Within optB86b-vdW on r2SCAN geometries, Pd diffusion via vacancies in AlOs (space group Pm-3m, no. 221) (occupying the Al lattice site, associated with a missing Al atom) (remark: not checked against measurements; a lower, disordered structure isn't counted; in the lowest pair an atom of Os has filled the Al vacancy and left its own site empty) is found to have a solute–vacancy binding enthalpy at 0 K (positive when the pair is bound) of 0.47 eV.
Within HSE06 ΔSCF on r2SCAN+rVV10 geometries, a C atom (in a molecule with no bond to the surface; bonded to 3 H and C) of intact adsorbed RuCpEt(CO)2 on α-cristobalite SiO2(101) with 4.9 single silanols per nm² (coverage 0.61 per nm²) (remark: its lab check passed, but had no case like this) is found to have an E_B(C 1s) (adsorbate-free surface E_vac = 0, calibrated to one experimental line) of 290.31 eV.